Calculated properties

TiAl(101) on Ca-ended CaZrO3(010) (orthorhombic perovskite structure) by r2SCAN+rVV10 (remark: this method failed a lab check: a work of adhesion's change between two substrates) -> work of separation 1.37 J/m², work of adhesion (at most twice the metal's surface energy) 1.37 J/m², contact angle 109 degrees
film of fcc Pt(111) on enargite-type Cu3PSe4(010) by r2SCAN+rVV10 (remark: this method failed a lab check: work of separation) -> work of separation 1.81 J/m²
P63/mmc Zr(10-10) on Fm-3m CaO(100) by r2SCAN+rVV10 (remark: this method failed a lab check: work of separation) -> work of separation 1.53 J/m²
film of delafossite PtCoO2(0001) on bcc Nb(100), fit 3 by r2SCAN+rVV10 -> work of separation 6.42 J/m², shortest distance across 2.54 Å, contact potential 1.85 eV
film of c-BN(110) on tetragonal GeO2(110) by r2SCAN+rVV10 -> work of separation 0.198 J/m², shortest distance across 1.47 Å, interface dipole 0.939 eV
film of fcc Ag(100) on tetragonal MnO2(100) by r2SCAN+rVV10 (remark: this method failed a lab check: work of separation) -> work of separation 1.76 J/m²
film of tetragonal Hf3Te2(001) on rhombohedral Al2O3(11-23) by r2SCAN+rVV10 (remark: this method failed a lab check: work of separation) -> work of separation 0.599 J/m²
film of rhombohedral PdCoO2(0001) on orthorhombic ZrGe2(021) by r2SCAN+rVV10 -> work of separation 4.26 J/m², shortest distance across 2.29 Å, contact potential -0.344 eV
film of hexagonal AuSn(10-10) on triclinic HfZrO4(110) [baddeleyite (110)] by r2SCAN+rVV10 (remark: this method failed a lab check: work of separation) -> work of separation 0.764 J/m²
R-3c Ga2O3(0001) on Fm-3m PbS(111) by r2SCAN+rVV10 -> work of separation 0.995 J/m², shortest distance across 2.25 Å, interface dipole 0.0408 eV
film of cubic Ir(111) on TiSi2(001) [Fddd] by r2SCAN+rVV10 -> work of separation 5.70 J/m², shortest distance across 2.43 Å, contact potential 1.97 eV
P63/mmc BN(0001) on P212121 GeF2(101) by r2SCAN+rVV10 -> work of separation 0.220 J/m², shortest distance across 3.20 Å, interface dipole -0.119 eV
Fm-3m YH2(111) on Fm-3m CaF2(111) by r2SCAN+rVV10 (remark: this method failed a lab check: work of separation) -> work of separation 1.22 J/m²
film of cubic BaO(100) on perovskite YScO3(001), fit 3 by r2SCAN+rVV10 -> work of separation 0.929 J/m², shortest distance across 2.12 Å, interface dipole -2.00 eV
film of tetragonal Ba2PbO4(001) on tetragonal Ba2ZrO4(001) by r2SCAN+rVV10 -> work of separation 1.50 J/m², shortest distance across 2.57 Å, interface dipole 0.0686 eV
film of cubic NaBr(100) on tetragonal FeGa3(001) by r2SCAN+rVV10 -> work of separation 0.343 J/m², shortest distance across 2.77 Å, interface dipole -0.761 eV